trigonal La2SnCl2 in P-3m1, no. 164 was studied in DFT-r2SCAN, where its E_g (r2SCAN, no SOC) equals 0.59 eV.
Cd(NO3)(OH) in P21/c was studied in DFT-r2SCAN, where its E_g (r2SCAN, no SOC) equals 3.81 eV.
Within DFT-r2SCAN, tetragonal Na2HgSnSe4 in I-4, no. 82 is found to have an E_g (r2SCAN, no SOC) of 1.48 eV.
tetragonal Fr2PuO5 in P4/mmm, no. 123 was studied in DFT-r2SCAN, where its E_g (r2SCAN, no SOC) equals 0.43 eV.
orthorhombic SbO(PO4) in P212121, no. 19 was studied in DFT-r2SCAN, where its E_g (r2SCAN, no SOC) equals 3.49 eV.
monoclinic C12H14CdN4O7S in Cc, no. 9 was studied in DFT-r2SCAN, where its E_g (r2SCAN, no SOC) equals 2.69 eV.
Within DFT-r2SCAN, C18H24N6O6S2 in P-1 is found to have an E_g (r2SCAN, no SOC) of 3.16 eV.
rhombohedral CsRhS2 in R-3m, no. 166 was studied in DFT-r2SCAN, where its E_g (r2SCAN, no SOC) equals 1.26 eV.
cubic Cs4PbU3S12 in Im-3m, no. 229 was studied in DFT-r2SCAN, where its E_g (r2SCAN, no SOC) equals 0.69 eV.
orthorhombic K3ClF2 in Immm, no. 71 was studied in DFT-r2SCAN, where its E_g (r2SCAN, no SOC) equals 5.92 eV.
Within DFT-r2SCAN, triclinic Na4Sn4(C2O4)3F6 in P-1, no. 2 is found to have an E_g (r2SCAN, no SOC) of 2.55 eV.
triclinic C4H14Br4N2Pb in P-1, no. 2 was studied in DFT-r2SCAN, where its E_g (r2SCAN, no SOC) equals 2.91 eV.
Within DFT-r2SCAN, tetragonal Rb3TlI4 in I4/mmm, no. 139 is found to have an E_g (r2SCAN, no SOC) of 3.49 eV.
Within DFT-r2SCAN, C36H26S4 in P-1 is found to have an E_g (r2SCAN, no SOC) of 1.11 eV.
monoclinic AlVO4 in C2/m, no. 12 was studied in DFT-r2SCAN, where its E_g (r2SCAN, no SOC) equals 2.72 eV.
Ba2TiS4 in P21/c was studied in DFT-r2SCAN, where its E_g (r2SCAN, no SOC) equals 2.49 eV.
alpha-Ga4GeO8 was studied in DFT-r2SCAN, where its E_g (r2SCAN, no SOC) equals 3.06 eV.
Cs6PbBr8 in R-3 was studied in DFT-r2SCAN, where its E_g (r2SCAN, no SOC) equals 4.51 eV.
Within DFT-r2SCAN, orthorhombic CsRb2PbBr5 in Immm, no. 71 is found to have an E_g (r2SCAN, no SOC) of 3.05 eV.
Within DFT-r2SCAN, Tl2AcBiS4 in P2/m is found to have an E_g (r2SCAN, no SOC) of 1.00 eV.
rhombohedral Ba2Ca(BO3)2 in R-3m, no. 166 was studied in DFT-r2SCAN, where its E_g (r2SCAN, no SOC) equals 5.03 eV.
BaCaPCl in R3m was studied in DFT-r2SCAN, where its E_g (r2SCAN, no SOC) equals 1.56 eV.
trigonal Zr3I2Br4 in P3m1, no. 156 was studied in DFT-r2SCAN, where its E_g (r2SCAN, no SOC) equals 0.53 eV.
BaYBr5 in C2/c was studied in DFT-r2SCAN, where its E_g (r2SCAN, no SOC) equals 3.86 eV.
LiCu3S2 in Ibam was studied in DFT-r2SCAN, where its E_g (r2SCAN, no SOC) equals 1.21 eV.
Within DFT-r2SCAN, cubic ordered CsSn0.25Ge0.75Br3 in Im-3m, no. 229 is found to have an E_g (r2SCAN, no SOC) of 0.47 eV.
Within DFT-r2SCAN, Zn3ScGaO6 in R3m is found to have an E_g (r2SCAN, no SOC) of 2.14 eV.
orthorhombic GeSCl2 in Pnna, no. 52 was studied in DFT-r2SCAN, where its E_g (r2SCAN, no SOC) equals 3.36 eV.
Within DFT-r2SCAN, monoclinic AuBO3 in P21/c, no. 14 is found to have an E_g (r2SCAN, no SOC) of 1.48 eV.
SrSc2F8 in C2/m was studied in DFT-r2SCAN, where its E_g (r2SCAN, no SOC) equals 6.25 eV.
triclinic RbY(SeO3)Cl2 in P-1, no. 2 was studied in DFT-r2SCAN, where its E_g (r2SCAN, no SOC) equals 4.93 eV.
orthorhombic NaRhGeO4 in Imma, no. 74 was studied in DFT-r2SCAN, where its E_g (r2SCAN, no SOC) equals 1.92 eV.